{"compound": "polar orthorhombic (Pca21) Hf0.5Zr0.5O2", "system": "(011) film at 0% biaxial strain, one quasi-random Hf16Zr16O64 cell, uniform polarization reversal through the tetragonal structure", "method": "r2SCAN", "remark": "not checked against measurements", "switching barrier E_b [meV per formula unit]": 62.3, "ferroelectric polarization P_s along c, half of the total reversal 2P_s [μC/cm2]": 52.0}
{"compound": "niobium(III) nitride (NbN)", "space_group": "P-6m2", "system": "Zr diffusion via vacancies, occupying the Nb lattice site, associated with a missing Nb atom", "method": "optB86b-vdW on r2SCAN geometries", "remark": "not checked against measurements", "solute–vacancy binding energy (positive = attractive) [eV]": 0.35}
{"compound": "SiHI2 adsorbed on Ni-terminated δ-Ni2Si(100) (axes b < a < c) precovered with 22.9 Ni per nm²", "system": "periodic surface cell of 1.05 square nanometres", "method": "rev-vdW-DF2", "remark": "an adsorbed state may be short-lived", "Bader charge on the adsorbate (net) [e]": 0.15, "work function change upon adsorption, ΔΦ [eV]": -0.07, "highest unscaled harmonic adsorbate frequency ω_max [cm⁻¹]": 1528}
{"compound": "α-Al2O3", "space_group": "R-3c", "system": "Mg on Al's site next to interstitial Cu, charge +1, spin 1/2, about C1 symmetry, nucleus: Cu with 6 O at 1.94 to 2.09 Å, 1 Mg at 2.20 Å and 1 Al at 2.26 Å, part of the defect and with the most spin", "method": "r2SCAN on HSE06 geometries", "remark": "transition-metal guests' couplings missed their lab check; the orbital term is left out, and may be large", "anisotropic part (A∥ − A_iso)/2 of the ⁶³Cu hyperfine interaction [MHz]": -247}